Relaxed structures from a DFT study of a Si vacancy near the interface of pseudomorphic Si0.5Ge0.5 on Si(001)

They can include metastable forms and reference structures, such as a clean host or a free molecule. Learned potentials proposed many of the starting structures, and made any amorphous part.

A periodic cell (Ge60Si179, charge -1, net moment 1 μB), relaxed in r2SCAN:
239
Lattice="12.174 0 0 0 12.174 0 0 0 33.1968" pbc="T T T"
Ge 7.906 0.595 0.694
Si 11.587 1.819 0.678
Si 3.041 3.023 0.734
Si 6.671 4.265 0.674
Ge 10.342 5.472 0.669
Ge 1.83 6.67 0.719
Si 5.462 7.963 0.692
Ge 9.113 9.161 0.704
Ge 0.625 10.31 0.704
Si 4.264 11.572 0.73
Ge 0.021 0.021 2.115
Si 3.648 1.208 2.117
Ge 7.246 2.452 2.112
Ge 10.992 3.629 2.103
Si 2.41 4.817 2.117
Ge 6.071 6.108 2.058
Ge 9.782 7.317 2.133
Si 1.224 8.496 2.128
Si 4.889 9.762 2.101
Si 8.476 10.96 2.13
Si 1.858 0.614 3.52
Si 5.44 1.792 3.523
Ge 9.122 3.043 3.526
Si 0.621 4.258 3.525
Ge 4.225 5.476 3.505
Ge 7.895 6.729 3.531
Si 11.631 7.88 3.523
Ge 3.052 9.149 3.514
Si 6.678 10.363 3.516
Ge 10.314 11.557 3.512
Ge 1.218 2.428 4.948
Ge 4.856 3.619 4.949
Si 0.018 6.066 4.895
Si 3.642 7.305 4.907
Si 7.281 8.563 4.902
Ge 10.987 9.702 4.912
Si 2.461 11.004 4.911
Si 6.075 12.172 4.906
Ge 9.719 1.212 4.995
Ge 8.491 4.873 4.969
Si 7.844 0.617 6.334
Ge 1.838 6.661 6.318
Ge 5.468 7.905 6.296
Ge 9.116 9.091 6.329
Ge 0.639 10.419 6.34
Si 4.26 11.597 6.285
Si 11.569 1.816 6.38
Si 3.03 3.056 6.37
Si 6.68 4.22 6.36
Ge 10.387 5.478 6.354
Si 7.257 2.415 7.724
Si 10.984 3.626 7.733
Ge 1.198 8.524 7.744
Ge 4.846 9.778 7.708
Ge 8.543 10.988 7.73
Si 0.001 0.039 7.791
Ge 3.651 1.216 7.751
Si 2.456 4.851 7.754
Ge 6.076 6.053 7.76
Si 9.714 7.28 7.764
Ge 9.122 3.017 9.087
Si 7.915 6.694 9.131
Si 10.374 11.549 9.148
Si 1.813 0.621 9.168
Si 5.478 1.865 9.153
Ge 0.622 4.24 9.165
Si 4.239 5.444 9.158
Ge 11.521 7.903 9.188
Ge 3.029 9.153 9.187
Ge 6.694 10.369 9.157
Si 4.828 3.642 10.544
Ge 8.509 4.871 10.527
Si 2.397 10.999 10.546
Ge 6.101 0.062 10.584
Ge 9.731 1.183 10.559
Si 1.259 2.417 10.581
Si 0.028 6.077 10.571
Ge 3.654 7.264 10.589
Ge 7.307 8.498 10.573
Si 10.91 9.754 10.562
Ge 0.579 10.366 11.947
Si 7.929 0.619 12.017
Ge 11.597 1.806 11.98
Si 3.046 3.049 11.968
Ge 6.661 4.222 11.964
Ge 10.366 5.492 11.957
Si 1.815 6.639 11.977
Si 5.485 7.885 11.977
Si 9.118 9.182 11.968
Ge 4.209 11.604 11.961
Si 3.642 1.259 13.364
Si 7.325 2.423 13.386
Ge 10.953 3.654 13.421
Si 2.429 4.849 13.374
Ge 6.053 6.079 13.421
Ge 9.685 7.34 13.377
Ge 1.21 8.486 13.352
Ge 4.88 9.727 13.35
Si 8.552 10.98 13.367
Si 12.152 12.154 13.399
Ge 1.821 0.618 14.755
Ge 5.475 1.831 14.788
Si 9.092 3.062 14.789
Si 0.632 4.273 14.773
Si 4.209 5.453 14.806
Si 7.901 6.663 14.804
Ge 11.533 7.95 14.817
Ge 3.056 9.079 14.804
Ge 6.727 10.379 14.781
Si 10.348 11.559 14.77
Si 6.075 0.003 16.209
Ge 9.712 1.218 16.174
Ge 1.215 2.467 16.207
Si 4.859 3.671 16.19
Si 8.504 4.859 16.183
Ge 0.005 6.07 16.205
Si 3.651 7.253 16.209
Ge 7.308 8.494 16.205
Si 10.931 9.788 16.206
Ge 2.437 10.953 16.214
Si 7.878 0.599 17.586
Si 11.545 1.831 17.585
Si 3.075 3.052 17.589
Si 6.682 4.256 17.561
Si 10.314 5.457 17.572
Si 1.842 6.7 17.597
Si 5.45 7.897 17.584
Si 9.138 9.15 17.594
Si 0.575 10.356 17.585
Si 4.281 11.569 17.594
Si 12.16 0.009 18.944
Si 7.267 2.422 18.948
Si 10.932 3.647 18.945
Si 2.442 4.87 18.95
Si 6.083 6.078 18.936
Si 9.741 7.303 18.928
Si 1.216 8.535 18.942
Si 4.871 9.735 18.948
Si 3.664 1.221 18.952
Si 8.484 10.959 18.962
Si 1.829 0.605 20.299
Si 9.104 3.034 20.297
Si 0.601 4.255 20.293
Si 4.265 5.476 20.312
Si 7.909 6.703 20.29
Si 11.566 7.909 20.295
Si 3.043 9.157 20.314
Si 10.329 11.571 20.298
Si 5.472 1.77 20.358
Si 6.655 10.381 20.351
Si 8.509 4.872 21.649
Si 10.954 9.741 21.649
Si 9.7 1.208 21.663
Si 1.215 2.43 21.653
Si 4.861 3.638 21.658
Si 0.002 6.083 21.653
Si 3.661 7.318 21.656
Si 7.29 8.526 21.652
Si 2.453 10.982 21.671
Si 5.915 12.109 21.804
Si 7.85 0.588 22.996
Si 11.551 1.816 23.002
Si 3.058 2.979 23.022
Si 6.684 4.269 23.013
Si 10.343 5.476 23.005
Si 1.834 6.688 23.006
Si 5.458 7.986 23.03
Si 9.122 9.136 23.007
Si 0.623 10.353 22.998
Si 3.714 1.057 24.242
Si 4.839 9.934 24.233
Si 7.296 2.429 24.361
Si 10.954 3.647 24.362
Si 2.444 4.842 24.352
Si 6.075 6.117 24.353
Si 9.74 7.308 24.361
Si 1.232 8.527 24.36
Si 8.512 10.963 24.368
Si 0.005 12.171 24.364
Si 1.876 0.602 25.666
Si 5.447 1.794 25.673
Si 9.125 3.039 25.717
Si 0.614 4.257 25.714
Si 4.26 5.477 25.712
Si 7.908 6.7 25.717
Si 11.573 7.917 25.716
Si 3.094 9.174 25.655
Si 6.657 10.348 25.682
Si 10.347 11.565 25.717
Si 3.651 7.329 27.04
Si 9.74 1.215 27.081
Si 1.235 2.419 27.05
Si 4.867 3.631 27.051
Si 8.518 4.867 27.075
Si 0.002 6.087 27.075
Si 7.292 8.534 27.06
Si 10.955 9.74 27.08
Si 2.437 10.956 27.052
Si 6.087 12.172 27.06
Si 7.904 0.606 28.431
Si 11.58 1.824 28.424
Si 3.046 3.042 28.423
Si 6.688 4.247 28.426
Si 10.347 5.477 28.434
Si 1.835 6.71 28.421
Si 5.471 7.908 28.418
Si 9.119 9.132 28.43
Si 0.618 10.353 28.424
Si 4.259 11.565 28.419
Si 0.013 0.002 29.792
Si 3.651 1.215 29.788
Si 7.298 2.426 29.799
Si 10.964 3.647 29.791
Si 2.442 4.876 29.782
Si 6.075 6.079 29.782
Si 9.727 7.303 29.791
Si 1.219 8.531 29.789
Si 4.866 9.735 29.777
Si 8.517 10.96 29.796
Si 0.622 4.256 31.147
Si 7.895 6.692 31.149
Si 11.56 7.918 31.14
Si 6.681 10.346 31.147
Si 10.355 11.572 31.144
Si 1.837 0.606 31.165
Si 5.464 1.825 31.162
Si 9.132 3.035 31.15
Si 4.258 5.478 31.162
Si 3.049 9.133 31.152
Si 9.765 1.22 32.516
Si 1.235 2.436 32.528
Si 4.844 3.646 32.535
Si 8.484 4.853 32.5
Si 0.005 6.09 32.483
Si 3.667 7.316 32.518
Si 7.275 8.52 32.509
Si 10.954 9.745 32.496
Si 2.471 10.957 32.527
Si 6.054 12.162 32.513

A periodic cell (Ge60Si179, charge -1, net moment 1 μB), relaxed in r2SCAN:
239
Lattice="12.174 0 0 0 12.174 0 0 0 33.1968" pbc="T T T"
Ge 7.918 0.606 0.686
Si 11.599 1.834 0.664
Si 3.051 3.035 0.725
Si 6.681 4.277 0.667
Ge 10.351 5.483 0.659
Ge 1.837 6.683 0.709
Si 5.47 7.975 0.688
Ge 9.124 9.173 0.696
Ge 0.633 10.322 0.694
Si 4.274 11.583 0.724
Ge 0.028 0.032 2.106
Si 3.654 1.218 2.111
Ge 7.253 2.461 2.106
Ge 10.998 3.638 2.095
Si 2.415 4.826 2.109
Ge 6.077 6.117 2.053
Ge 9.788 7.325 2.126
Si 1.229 8.506 2.123
Si 4.894 9.771 2.098
Si 8.484 10.97 2.124
Si 1.864 0.618 3.516
Si 5.447 1.796 3.519
Ge 9.129 3.047 3.522
Si 0.627 4.262 3.521
Ge 4.23 5.48 3.501
Ge 7.902 6.734 3.528
Si 11.637 7.884 3.519
Ge 3.057 9.153 3.512
Si 6.685 10.367 3.513
Ge 10.322 11.563 3.507
Si 6.078 0 4.905
Ge 1.219 2.428 4.948
Ge 4.859 3.621 4.947
Si 0.021 6.067 4.893
Si 3.645 7.307 4.907
Si 7.285 8.565 4.902
Ge 10.991 9.704 4.91
Si 2.463 11.005 4.91
Ge 9.722 1.214 4.994
Ge 8.495 4.874 4.968
Si 7.848 0.613 6.335
Ge 1.841 6.658 6.32
Ge 5.472 7.902 6.297
Ge 9.12 9.088 6.33
Ge 0.642 10.415 6.343
Si 4.263 11.594 6.286
Si 11.571 1.811 6.384
Si 3.033 3.053 6.371
Si 6.684 4.217 6.359
Ge 10.392 5.475 6.355
Si 7.257 2.409 7.726
Si 10.985 3.62 7.737
Ge 4.845 9.773 7.712
Ge 8.543 10.982 7.734
Si 12.172 0.03 7.798
Ge 3.648 1.21 7.754
Si 2.455 4.845 7.758
Ge 6.078 6.047 7.761
Si 9.716 7.274 7.769
Ge 1.197 8.518 7.75
Ge 9.123 3.005 9.092
Si 7.917 6.682 9.136
Si 1.811 0.612 9.176
Si 5.478 1.855 9.156
Ge 0.622 4.23 9.172
Si 4.24 5.435 9.161
Ge 11.521 7.892 9.198
Ge 3.028 9.144 9.194
Ge 6.694 10.357 9.163
Si 10.372 11.534 9.161
Si 4.825 3.63 10.548
Ge 8.507 4.857 10.534
Ge 6.096 0.05 10.588
Ge 9.728 1.17 10.569
Si 1.254 2.406 10.591
Si 0.026 6.063 10.585
Ge 3.654 7.251 10.597
Ge 7.304 8.482 10.581
Si 10.901 9.734 10.581
Si 2.39 10.988 10.555
Si 7.923 0.601 12.025
Ge 11.592 1.79 11.993
Si 3.046 3.034 11.977
Ge 6.656 4.204 11.971
Ge 10.361 5.471 11.97
Si 1.818 6.62 11.987
Si 5.484 7.867 11.989
Si 9.109 9.153 11.991
Ge 0.573 10.352 11.961
Ge 4.206 11.588 11.969
Si 3.638 1.242 13.374
Si 7.314 2.403 13.396
Ge 10.943 3.633 13.44
Si 2.433 4.83 13.39
Ge 6.047 6.056 13.434
Ge 9.665 7.3 13.406
Ge 1.208 8.466 13.359
Ge 4.878 9.71 13.359
Si 8.541 10.96 13.378
Si 12.142 12.138 13.418
Ge 1.821 0.595 14.768
Ge 5.469 1.805 14.804
Si 9.073 3.038 14.806
Si 0.632 4.249 14.782
Si 4.213 5.43 14.83
Si 7.878 6.61 14.849
Ge 11.527 7.925 14.819
Ge 3.055 9.058 14.813
Ge 6.72 10.358 14.798
Si 10.33 11.543 14.787
Ge 9.673 1.198 16.198
Ge 1.21 2.441 16.221
Si 4.855 3.638 16.218
Si 8.462 4.789 16.247
Ge 12.169 6.044 16.207
Si 3.659 7.239 16.225
Ge 7.303 8.468 16.219
Si 10.926 9.763 16.203
Ge 2.447 10.931 16.227
Si 6.066 12.154 16.232
Si 7.851 0.558 17.639
Si 11.52 1.818 17.577
Si 3.071 3.026 17.612
Si 10.303 5.426 17.574
Si 1.836 6.682 17.591
Si 5.454 7.891 17.613
Si 9.14 9.124 17.595
Si 0.57 10.337 17.572
Si 4.283 11.54 17.626
Si 6.641 4.142 17.669
Si 10.896 3.619 18.949
Si 2.425 4.853 18.95
Si 6.081 6.048 18.944
Si 9.746 7.278 18.919
Si 1.221 8.52 18.928
Si 12.118 12.164 18.913
Si 3.643 1.189 18.987
Si 4.945 9.749 19.009
Si 8.467 10.904 18.983
Si 7.162 2.257 19.134
Si 1.758 0.61 20.25
Si 9.076 2.985 20.321
Si 0.573 4.249 20.285
Si 4.253 5.459 20.304
Si 7.921 6.679 20.282
Si 11.57 7.902 20.28
Si 3.056 9.153 20.274
Si 10.317 11.556 20.281
Si 6.692 10.484 20.467
Si 5.298 1.539 20.648
Si 1.199 2.436 21.642
Si 8.51 4.852 21.643
Si 0 6.086 21.644
Si 3.666 7.32 21.637
Si 7.338 8.538 21.601
Si 10.982 9.745 21.628
Si 2.482 11.016 21.605
Si 9.703 1.175 21.678
Si 4.838 3.625 21.673
Si 4.454 11.9 22.612
Si 7.792 0.503 22.863
Si 11.548 1.827 22.995
Si 2.997 3.109 23.022
Si 6.681 4.259 23.004
Si 10.343 5.478 22.994
Si 1.829 6.73 22.989
Si 5.51 7.966 22.965
Si 9.153 9.134 22.991
Si 0.648 10.388 22.973
Si 4.953 9.954 24.126
Si 0.018 0.018 24.347
Si 3.682 1.253 24.276
Si 7.313 2.373 24.279
Si 6.094 6.123 24.338
Si 9.762 7.316 24.348
Si 1.244 8.571 24.333
Si 8.549 10.993 24.313
Si 10.954 3.657 24.353
Si 2.415 4.926 24.371
Si 3.129 9.25 25.577
Si 6.712 10.39 25.647
Si 1.865 0.632 25.666
Si 5.489 1.854 25.67
Si 9.112 3.036 25.679
Si 0.599 4.291 25.717
Si 4.272 5.516 25.7
Si 7.925 6.715 25.701
Si 11.592 7.942 25.702
Si 10.363 11.581 25.696
Si 6.097 0.026 27.033
Si 1.244 2.455 27.043
Si 4.887 3.675 27.047
Si 8.528 4.874 27.049
Si 3.685 7.394 26.992
Si 7.303 8.558 27.031
Si 2.466 10.988 27.027
Si 9.751 1.232 27.056
Si 0.008 6.121 27.072
Si 10.97 9.763 27.063
Si 7.916 0.626 28.411
Si 11.587 1.844 28.407
Si 3.064 3.07 28.412
Si 6.706 4.276 28.42
Si 10.35 5.497 28.42
Si 1.861 6.755 28.385
Si 5.489 7.94 28.401
Si 9.128 9.157 28.409
Si 0.639 10.373 28.4
Si 4.279 11.591 28.406
Si 0.029 0.021 29.771
Si 3.664 1.239 29.775
Si 7.309 2.445 29.785
Si 10.976 3.668 29.776
Si 2.462 4.914 29.756
Si 6.087 6.107 29.77
Si 9.729 7.325 29.774
Si 1.235 8.556 29.774
Si 4.879 9.759 29.766
Si 8.526 10.98 29.781
Si 9.145 3.051 31.137
Si 0.639 4.283 31.124
Si 7.903 6.714 31.142
Si 11.569 7.936 31.119
Si 3.062 9.152 31.142
Si 6.694 10.365 31.139
Si 10.369 11.587 31.126
Si 1.85 0.624 31.151
Si 5.478 1.843 31.152
Si 4.272 5.499 31.151
Si 6.064 0.004 32.506
Si 9.777 1.233 32.503
Si 1.248 2.457 32.511
Si 4.854 3.663 32.524
Si 8.493 4.868 32.489
Si 0.013 6.108 32.468
Si 3.676 7.333 32.511
Si 7.283 8.537 32.504
Si 10.963 9.76 32.482
Si 2.481 10.974 32.517

A periodic cell (Ge60Si179), relaxed in r2SCAN:
239
Lattice="12.174 0 0 0 12.174 0 0 0 33.1968" pbc="T T T"
Ge 7.908 0.59 0.696
Si 11.589 1.812 0.683
Si 3.046 3.017 0.737
Si 6.675 4.26 0.677
Ge 10.345 5.466 0.675
Ge 1.836 6.665 0.723
Si 5.469 7.958 0.693
Ge 9.118 9.157 0.706
Ge 0.629 10.305 0.705
Si 4.269 11.566 0.73
Ge 0.025 0.015 2.116
Si 3.654 1.201 2.116
Ge 7.25 2.447 2.112
Ge 10.996 3.623 2.105
Si 2.416 4.812 2.117
Ge 6.077 6.103 2.058
Ge 9.786 7.312 2.133
Si 1.23 8.492 2.128
Si 4.894 9.756 2.1
Si 8.481 10.956 2.129
Si 1.864 0.608 3.517
Si 5.446 1.786 3.52
Ge 9.127 3.036 3.524
Si 0.627 4.253 3.522
Ge 4.232 5.471 3.503
Ge 7.9 6.724 3.529
Si 11.636 7.875 3.52
Ge 3.059 9.144 3.511
Si 6.683 10.357 3.513
Ge 10.318 11.551 3.51
Ge 1.224 2.422 4.942
Ge 4.864 3.614 4.943
Si 0.024 6.06 4.889
Si 3.649 7.301 4.902
Si 7.287 8.558 4.898
Ge 10.993 9.697 4.907
Si 2.467 10.997 4.906
Si 6.081 12.166 4.902
Ge 9.724 1.206 4.99
Ge 8.497 4.868 4.964
Si 7.85 0.611 6.327
Ge 10.393 5.473 6.344
Ge 1.845 6.656 6.309
Ge 5.475 7.899 6.29
Ge 9.123 9.087 6.322
Ge 0.645 10.413 6.332
Si 4.266 11.59 6.278
Si 11.576 1.81 6.37
Si 3.038 3.049 6.361
Si 6.687 4.215 6.352
Ge 3.656 1.209 7.74
Si 7.263 2.409 7.715
Si 10.991 3.621 7.719
Si 2.465 4.845 7.741
Ge 1.205 8.518 7.733
Ge 4.854 9.771 7.7
Ge 8.55 10.984 7.722
Si 0.008 0.033 7.779
Ge 6.084 6.047 7.75
Si 9.723 7.275 7.754
Si 5.482 1.858 9.14
Ge 9.131 3.01 9.073
Ge 0.63 4.233 9.145
Si 4.246 5.438 9.145
Si 7.925 6.689 9.118
Ge 6.701 10.363 9.148
Si 10.382 11.545 9.136
Si 1.819 0.616 9.156
Ge 11.53 7.896 9.176
Ge 3.036 9.146 9.174
Ge 9.742 1.179 10.546
Si 4.831 3.634 10.527
Ge 8.522 4.866 10.508
Si 10.918 9.748 10.545
Si 2.405 10.993 10.529
Ge 6.109 0.058 10.57
Si 1.263 2.415 10.563
Si 0.041 6.067 10.553
Ge 3.66 7.256 10.575
Ge 7.315 8.49 10.559
Ge 6.67 4.214 11.933
Ge 10.384 5.475 11.935
Si 9.13 9.172 11.949
Ge 0.588 10.36 11.928
Ge 4.215 11.603 11.944
Si 7.939 0.614 11.999
Ge 11.607 1.804 11.967
Si 3.044 3.052 11.95
Si 1.823 6.628 11.964
Si 5.491 7.877 11.959
Si 3.641 1.264 13.339
Ge 9.705 7.321 13.346
Ge 1.209 8.477 13.329
Ge 4.885 9.723 13.325
Si 8.563 10.971 13.342
Si 7.34 2.427 13.359
Ge 10.965 3.645 13.417
Si 2.432 4.844 13.372
Ge 6.056 6.061 13.39
Si 12.169 12.15 13.378
Ge 1.834 0.615 14.745
Ge 5.477 1.859 14.74
Si 10.364 11.549 14.743
Si 9.1 3.052 14.778
Si 0.639 4.267 14.782
Si 4.22 5.45 14.791
Si 7.918 6.624 14.751
Ge 11.54 7.935 14.802
Ge 3.057 9.074 14.776
Ge 6.735 10.372 14.751
Si 6.071 0.031 16.133
Ge 9.724 1.196 16.15
Ge 7.334 8.454 16.127
Ge 1.223 2.449 16.213
Si 4.869 3.674 16.183
Si 8.516 4.849 16.172
Ge 0.011 6.072 16.212
Si 3.661 7.26 16.182
Si 10.945 9.784 16.18
Ge 2.446 10.937 16.195
Si 7.861 0.575 17.534
Si 5.488 7.906 17.531
Si 9.124 9.149 17.537
Si 4.323 11.55 17.545
Si 11.534 1.816 17.583
Si 3.095 3.029 17.589
Si 6.694 4.263 17.56
Si 10.309 5.472 17.576
Si 1.873 6.698 17.588
Si 0.583 10.346 17.573
Si 3.661 1.161 18.93
Si 7.276 2.396 18.912
Si 10.926 3.65 18.933
Si 2.467 4.856 18.938
Si 6.115 6.114 18.924
Si 9.753 7.349 18.918
Si 1.327 8.558 18.927
Si 5.213 9.822 18.868
Si 8.175 10.838 18.872
Si 12.058 12.135 18.934
Si 3.268 9.174 20.236
Si 10.115 11.515 20.239
Si 1.782 0.561 20.265
Si 5.539 1.589 20.314
Si 9.076 3.091 20.283
Si 0.609 4.253 20.273
Si 4.316 5.417 20.291
Si 7.863 6.932 20.303
Si 11.618 7.943 20.269
Si 9.682 1.22 21.626
Si 1.214 2.41 21.622
Si 4.918 3.527 21.628
Si 8.478 4.988 21.618
Si 0.009 6.096 21.626
Si 3.706 7.293 21.622
Si 10.917 9.758 21.619
Si 2.476 10.927 21.623
Si 7.186 8.883 21.678
Si 6.211 11.81 21.686
Si 7.908 0.571 23.027
Si 11.546 1.806 22.968
Si 3.054 3.015 22.978
Si 6.7 4.258 22.988
Si 10.339 5.494 22.977
Si 1.847 6.703 22.97
Si 5.486 7.943 23.018
Si 9.11 9.159 23.016
Si 0.608 10.342 22.959
Si 4.284 11.528 23.016
Si 10.947 3.647 24.326
Si 2.447 4.863 24.326
Si 1.207 8.519 24.337
Si 0.008 12.166 24.338
Si 3.67 1.207 24.353
Si 7.304 2.43 24.355
Si 6.093 6.085 24.353
Si 9.723 7.304 24.353
Si 4.837 9.721 24.409
Si 8.557 10.963 24.413
Si 1.833 0.603 25.703
Si 5.483 1.826 25.718
Si 9.139 3.031 25.709
Si 0.61 4.258 25.683
Si 4.258 5.476 25.706
Si 7.913 6.683 25.721
Si 11.558 7.912 25.706
Si 3.009 9.119 25.739
Si 6.696 10.339 25.729
Si 10.383 11.565 25.746
Si 9.754 1.219 27.088
Si 1.221 2.438 27.058
Si 4.872 3.652 27.074
Si 8.526 4.853 27.077
Si -0.001 6.077 27.062
Si 3.638 7.289 27.079
Si 7.303 8.51 27.083
Si 10.968 9.729 27.092
Si 2.424 10.958 27.082
Si 6.089 12.171 27.08
Si 7.917 0.604 28.437
Si 11.582 1.83 28.44
Si 3.044 3.043 28.43
Si 6.698 4.249 28.439
Si 10.353 5.468 28.434
Si 1.818 6.685 28.44
Si 5.47 7.897 28.431
Si 9.13 9.123 28.442
Si 4.259 11.562 28.434
Si 0.614 10.346 28.451
Si 0.012 0.002 29.804
Si 3.649 1.215 29.794
Si 7.302 2.422 29.805
Si 10.966 3.648 29.804
Si 2.437 4.864 29.8
Si 6.081 6.074 29.796
Si 9.736 7.293 29.797
Si 1.223 8.52 29.802
Si 4.868 9.727 29.785
Si 8.522 10.954 29.801
Si 11.563 7.91 31.149
Si 1.839 0.601 31.172
Si 5.466 1.822 31.165
Si 9.134 3.032 31.157
Si 0.622 4.248 31.164
Si 4.261 5.471 31.17
Si 7.902 6.688 31.157
Si 3.053 9.124 31.16
Si 6.686 10.341 31.15
Si 10.356 11.569 31.152
Si 9.766 1.216 32.522
Si 1.238 2.427 32.538
Si 4.848 3.64 32.539
Si 8.489 4.848 32.506
Si 0.009 6.085 32.493
Si 3.673 7.31 32.525
Si 7.282 8.516 32.512
Si 10.958 9.74 32.5
Si 2.474 10.95 32.53
Si 6.057 12.157 32.514
